Computed values

- C2 La1 Ni1, (010) slab, with a thickness of about 9 Å, orientation given in the ordered crystal's own axes: PBE electronic DOS in a window of about ±0.2 eV centered on the Fermi energy 0.478 states/eV per atom
- α-GaN, C<sub>N</sub>, substituted fraction x = 1/18: PBE (remark: doubtful: the moment doesn't fit the electron count, so bands are partly filled on this k-mesh) net spin magnetic moment per cell 0.767 μ_B, largest local spin magnetic moment μ<sub>spin</sub> 0.144 μ_B
- Co1 Ni3 Si2 in P2<sub>1</sub>/m: PBEsol minimum atomic pair distance r<sub>min</sub> 2.275 Å
- Ga2InAsSb2 in P3m1, (11-20) surface, 8.6 Å film: PBEsol surface energy 0.43 J m⁻²
- MgNi2O4 in I41/a: PBEsol a 5.841 Å, cell length c 8.072 Å
- Al3 Mg5 in Amm2: SevenNet-l3i5 (machine-learned potential) ΔE<sub>f</sub> 0.01 eV atom⁻¹
- In4 K1(1 0 0) surface in I4/mmm, 7.4 Å thick film: r2SCAN+D3(BJ) (remark: doubtful: it includes the strain energy of another functional's geometry) surface energy 0.61 J m⁻²
- Al2 As3 In1 in I-4m2: PBE0@PBE calculated band-gap energy 2.58 eV
- wurtzite BeO, Va<sub>O</sub><sup>0</sup>, 36-atom cell, Be-rich growth conditions: PBEsol defect formation enthalpy ΔH<sub>f</sub> 1.85 eV
- rock-salt TaC in Fm-3m, (001) surface, 6.7 Å film: MS2 (remark: doubtful: it includes the strain energy of another functional's geometry) surface energy 1.75 J m⁻² [experiment: TaC (phase not stated): mean surface energy = 1.29 J/m² (1373 K)]
- Ge1 O8 Si2 Zr1 in P2/m: PBE reciprocal of the direction-averaged inverse hole effective mass 1.654 m_e, arithmetic mean of the Voigt and Reuss shear moduli 137.4 GPa, aggregate Young's modulus Y (VRH) 343.7 GPa, maximum phonon frequency at Γ (simulation cell) 874.3 cm^-1, ΔH<sub>mix</sub> relative to ZrGe<sub>3</sub>O<sub>8</sub> (P2/m) and ZrSi<sub>3</sub>O<sub>8</sub> (P2/m) 10.43 meV atom⁻¹
- Mo1 Nb1 Se8 W2 in Pmm2, Va<sub>W</sub><sup>0</sup> (site 2 of 2), 24-atom supercell: PBE+D3(BJ) electronic DOS in a window of about ±0.4 eV centered on the Fermi energy 0.636 states/eV per atom
- Bi1 O3 Ru1 in R3c, Va<sub>Ru</sub><sup>0</sup>, 30-atom supercell: PBEsol average outward displacement of the defect's nearest neighbors 0.099 Å, maximum host-atom displacement Δr<sub>max</sub> 0.816 Å
- Al12 Ta1, (001) slab, ~8 Å thick, outermost Al replaced by In: PW91 vacuum work function 3.89 eV
- Bi1 Sb1 Te3 in R3m, 2D slab, 2L: r2SCAN+D3(BJ) (remark: doubtful) CBM depth below vacuum 4.34 eV
- BiSbS3, sheet: PBE CBM depth below vacuum 5.20 eV
- L10 NiFe(1 1 0) surface, 8.7 Å thick film: PBEsol surface energy 2.80 J m⁻²
- Cd2HgSe2S in P3m1: r2SCAN K<sub>0</sub> 54 GPa
- HfTi3Si4 in Pmmm: PBEsol calculated band-gap energy 0.00 eV
- Lu1 Te2 in P4/nmm, Va<sub>Lu</sub><sup>0</sup>, 24-atom cell, Te-rich growth conditions: PBE (remark: doubtful: it includes the strain energy of another functional's geometry) defect formation enthalpy ΔH<sub>f</sub> 0.24 eV
- Zn5S4Se in R3m, (11-20) surface, 3.8 Å film: optB88-vdW CBM depth below vacuum 3.45 eV
- Te2 W1 in Pmn2<sub>1</sub>, 2D slab, 3L: PBE+D3(BJ) mean nearest-neighbour (NN) spacing 2.747 Å, z<sub>max</sub> − z<sub>min</sub> of the atomic positions 17.88 Å, mean interlayer spacing ⟨d⟩ 6.848 Å
- Cr2 Se3 in R-3, O<sub>i</sub><sup>0</sup>, 30-atom supercell: LDA (remark: doubtful: the average over energy may be far from the value at the Fermi level itself, and can even change the other way) electronic DOS in a window of about ±0.4 eV centered on the Fermi energy 0.327 states/eV per atom
- C2 Nb1 Ta1(11-20) surface in P-6m2, 4.7 Å thick film: PBE vacuum work function 4.15 eV